Computed values

GGA-PBEsol predicts that PbGe₃O₈ (Cmmm) (fixed PbSn₃O₈ cell) has an average nearest-neighbour interatomic distance of 2.022 Å and a ⟨dNN⟩ (Ge site, 6-fold coordination) of 2.043 Å.
PBE+D3(BJ) predicts that NbPBr (P-6m2) (on the lattice of NbPCl) has an average nearest-neighbour interatomic distance of 2.570 Å and a ⟨dNN⟩ (Br site, 3-fold coordination) of 2.623 Å.
GGA-PBEsol gives Pb₃HfNb₂O₉ (Cmmm) (fixed Pb₃HfTi₂O₉ cell) an average nearest-neighbour interatomic distance of 2.144 Å and a ⟨dNN⟩ (Nb site, 6-fold coordination) of 1.984 Å.
GGA-PBE gives a 2D form of ordered SnS₀.₅Te₀.₅ (+2% equibiaxial in-plane strain) an average nearest-neighbour interatomic distance of 2.724 Å, a geometric thickness (center to center of the outermost atoms) of 2.890 Å, a minimum first-shell distance around Sn of 2.557 Å and a longest center-to-vertex distance in the Sn coordination polyhedron of 3.169 Å.